According to DFT-r2SCAN, a neutral Ga vacancy in NbGaF6 (R-3) (32-atom cell) (remark: doubtful) has a computed widest gap in the density of states around E_F of 2.929 eV.
At the r2SCAN+D4 level, Zn-site Al (Al_Zn) (site 1 of 3) in rhombohedral ZnSe (R3m) (sublattice concentration 1/12) shows a computed widest gap in the density of states around E_F of 1.875 eV and a computed E_gap (HOMO-LUMO) of 0.000 eV. Experimentally, undoped ZnSe (cubic, F-43m) has a band gap of 2.8 eV.
At the AM05 level, corundum-type In2O3 shows a computed widest gap in the density of states around E_F of 1.128 eV and a computed E_gap (HOMO-LUMO) of 1.128 eV. Experiment gives it a band gap of 3.0 eV (corundum type, approximate).
At the DFT-HSE06 level, beta-MoSi2 (P6222) shows a computed widest gap in the density of states around E_F of 0.567 eV and a computed E_gap (HOMO-LUMO) of 0.567 eV.
According to DFT-HSE06, H-site O (O_H) (site 1 of 3) in orthorhombic FrRb4H5 (Immm) (sublattice concentration 1/15) has a computed widest gap in the density of states around E_F of 1.973 eV, a computed E_gap (HOMO-LUMO) of 1.714 eV, a total spin moment per cell of 1 μ_B and a largest local spin magnetic moment μ_spin of 0.913 μ_B.
At the B3LYP level, a neutral Se vacancy defect (Vac_Se) in rhombohedral Sn2Ge2SeTe3 (R3m) (supercell size: 32 atoms) (remark: doubtful) shows a computed widest gap in the density of states around E_F of 0.470 eV and a computed E_gap (HOMO-LUMO) of 0.470 eV.
At the B3LYP level, tetragonal Rb2MgCdF6 (P4/mmm) shows a computed widest gap in the density of states around E_F of 6.899 eV and a computed E_gap (HOMO-LUMO) of 6.899 eV.
According to DFT-HSE06, In-site Tl (Tl_In) (next to 1 P and 3 S) in monoclinic In5P3S3 (Pm) (sublattice concentration 1/15) has a computed widest gap in the density of states around E_F of 1.641 eV and a computed E_gap (HOMO-LUMO) of 1.641 eV.
At the DFT-HSE06 level, Pt substituting for Ni in Sc2Ni2O7 (Fd-3m) (1 in 8) shows a computed widest gap in the density of states around E_F of 1.841 eV and a computed E_gap (HOMO-LUMO) of 1.841 eV.
At the revPBE0 level, Sb substituting for Se (site 1 of 3) in Cd4Se3Te (Pc) (1 in 12) shows a computed widest gap in the density of states around E_F of 0.835 eV, a computed E_gap (HOMO-LUMO) of 0.000 eV and a largest local spin magnetic moment μ_spin of 0.278 μ_B.
At the M08-SO level, hexagonal BaNbO3 (P6_3/mmc) (remark: doubtful) shows a computed widest gap in the density of states around E_F of 3.526 eV.
At the DD-r2SCANH level, Te substituting for I in AuI (Cmme) (1 in 16) shows a computed widest gap in the density of states around E_F of 1.255 eV, a computed E_gap (HOMO-LUMO) of 0.876 eV, a total spin moment per cell of 1 μ_B and a largest local spin magnetic moment μ_spin of 0.439 μ_B.